Computed values

[rev-vdW-DF2 with HSE06 band edges] InAlP2 in P-4m2, #115, K interstitial, μi = μi(pure element) for every species (remark: a lower state may be missing; not checked against measurements): defect formation enthalpy with the Fermi energy at midgap = 2.49 eV, lowest-formation-energy charge state at midgap = 1 e
[HSE06 hybrid DFT] Mg3CdTe4 in P-43m, #215, Ag substituting for Cd, ordered compound, μi set to the pure elements (remark: not checked against measurements): defect formation enthalpy with the Fermi energy at midgap = 1.06 eV, lowest-formation-energy charge state at midgap = -1 e, E_form at the VBM (q = 0) = 1.91 eV, E_form at the VBM (q = -1) = 2.44 eV
[rev-vdW-DF2 with HSE06 band edges] magnesium aluminium oxide spinel, Pt substituting for Mg, μi = μi(pure element) for every species (remark: not checked against measurements): defect formation enthalpy with the Fermi energy at midgap = 8.94 eV, lowest-formation-energy charge state at midgap = 0.00 e
[HSE06 hybrid DFT] Zn4SeS3 in P-43m, #215, Ti substituting for Zn, ordered compound, μi set to the pure elements (remark: a hybrid suits this metal reservoir poorly; not checked against measurements): defect formation enthalpy with the Fermi energy at midgap = -0.46 eV, lowest-formation-energy charge state at midgap = 1 e, E_form at the VBM (q = +2) = -2.51 eV, E_form at the VBM (q = +1) = -1.98 eV, E_form at the VBM (q = 0) = -0.25 eV
[r2SCAN with HSE06 band edges] ZrSiO4 in I41/amd, Ag on Si's site, in the growth that favours it most, with chemical potentials relative to the elements of 0 eV for Ag and -7.11 eV for Si (remark: not converged with the cell's size; not checked against measurements): defect formation enthalpy with the Fermi energy at midgap = 4.14 eV
[r2SCAN with HSE06 band edges] cubic zinc monosulfide, Re substituting for Zn, μi = μi(pure element) for every species (remark: not checked against measurements): defect formation enthalpy with the Fermi energy at midgap = 4.17 eV, lowest-formation-energy charge state at midgap = 1 e
[r2SCAN with HSE06 band edges] Ga7AlAs8 in F-43m, #216, Sc substituting for Ga, ordered alloy, Wyckoff 24g, coordinated by 4 As at an average 2.46 Å, chemical potentials set to the elemental phases (all Δμ = 0) (remark: not checked against measurements): defect formation enthalpy with the Fermi energy at midgap = -0.67 eV, lowest-formation-energy charge state at midgap = 0.00 e
[r2SCAN with HSE06 band edges] Al7BN8 in Cm, #8, Ni substituting for B, ordered compound, μi set to the pure elements (remark: not converged with the cell's size; not checked against measurements): defect formation enthalpy with the Fermi energy at midgap = 1.62 eV, lowest-formation-energy charge state at midgap = -1 e
[rev-vdW-DF2 with HSE06 band edges] lead zirconate titanate 50/50 in R3m, #160, Fe substituting for Pb, Wyckoff 3a site with 9 O neighbours, mean distance 2.77 Å, chemical potentials set to the elemental phases (remark: a lower state may be missing; not checked against measurements): defect formation enthalpy with the Fermi energy at midgap = 1.22 eV, lowest-formation-energy charge state at midgap = 1 e
[HSE06 hybrid DFT] zinc-blende CdTe in F-43m, interstitial Cl, with the pure elements as reservoirs (remark: a lower state may be missing; not checked against measurements): defect formation enthalpy with the Fermi energy at midgap = 0.50 eV, lowest-formation-energy charge state at midgap = -1 e, E_form at the VBM (q = +1) = -0.04 eV, E_form at the VBM (q = -1) = 1.29 eV
[HSE06 hybrid DFT] rock-salt lead monoselenide, O interstitial, μi = μi(pure element) for every species (remark: a lower state may be missing; not checked against measurements): defect formation enthalpy with the Fermi energy at midgap = -0.11 eV, lowest-formation-energy charge state at midgap = -2 e, E_form at the VBM (q = 0) = 0.13 eV, E_form at the VBM (q = -2) = 0.61 eV
[rev-vdW-DF2 with HSE06 band edges] hafnium zirconate in P21, #4, Pt interstitial, ordered compound, μi set to the pure elements (remark: a lower state may be missing; not checked against measurements): defect formation enthalpy with the Fermi energy at midgap = 6.25 eV, lowest-formation-energy charge state at midgap = 0.00 e
[HSE06 hybrid DFT] rhombohedral dibismuth triselenide, Zn substituting for Bi, μi = μi(pure element) for every species (remark: not checked against measurements): defect formation enthalpy with the Fermi energy at midgap = -0.16 eV, lowest-formation-energy charge state at midgap = -1 e, E_form at the VBM (q = -1) = 0.26 eV
[HSE06 hybrid DFT] stibnite diantimony trisulfide, Pt interstitial, μi = μi(pure element) for every species (remark: a lower state may be missing; a hybrid suits this metal reservoir poorly; not checked against measurements): defect formation enthalpy with the Fermi energy at midgap = 0.41 eV, lowest-formation-energy charge state at midgap = 0.00 e, E_form at the VBM (q = +4) = -2.34 eV, E_form at the VBM (q = +2) = -0.99 eV, E_form at the VBM (q = 0) = 0.41 eV, E_form at the VBM (q = -2) = 2.73 eV
[rev-vdW-DF2 with HSE06 band edges] ferroelectric lithium metaniobate, Pt substituting for Nb, μi = μi(pure element) for every species (remark: not checked against measurements): defect formation enthalpy with the Fermi energy at midgap = 8.68 eV, lowest-formation-energy charge state at midgap = -1 e
[r2SCAN+rVV10 with HSE06 band edges] Ge4SeS3 in P-1, Ga on Ge's site, an ordered alloy, on the 2i site with 3 S neighbours at a mean 2.44 Å, with the pure elements as reservoirs (remark: not checked against measurements): defect formation enthalpy with the Fermi energy at midgap = -0.26 eV, lowest-formation-energy charge state at midgap = -1 e
[r2SCAN+rVV10 with HSE06 band edges] gallium(III) antimonide, Be substituting for Ga, μi = μi(pure element) for every species (remark: an unsure finite-size correction; not checked against measurements): defect formation enthalpy with the Fermi energy at midgap = 0.38 eV, lowest-formation-energy charge state at midgap = -1 e
[HSE06 hybrid DFT] monoclinic As2Se3 in P21/c, Bi on Se's site, on the 4e site with 2 As neighbours at a mean 2.45 Å, with the pure elements as reservoirs (remark: not checked against measurements): defect formation enthalpy with the Fermi energy at midgap = 1.11 eV, lowest-formation-energy charge state at midgap = 0.00 e, E_form at the VBM (q = +3) = 0.36 eV, E_form at the VBM (q = +1) = 0.48 eV, E_form at the VBM (q = 0) = 1.11 eV, E_form at the VBM (q = -1) = 2.26 eV
[r2SCAN with HSE06 band edges] Aurivillius-phase strontium bismuth tantalum oxide in Cmc21, #36, Mg interstitial, μi = μi(pure element) for every species (remark: a lower state may be missing; not checked against measurements): defect formation enthalpy with the Fermi energy at midgap = -3.01 eV, lowest-formation-energy charge state at midgap = 2 e
[r2SCAN with HSE06 band edges] InAl3As4 in P-43m, #215, W substituting for In, alloy with ordered site occupancies, growth conditions best suited to forming the defect, μ_W − μ_W(elemental) = 0 eV, μ_In − μ_In(elemental) = -0.62 eV (remark: not checked against measurements): defect formation enthalpy with the Fermi energy at midgap = 2.82 eV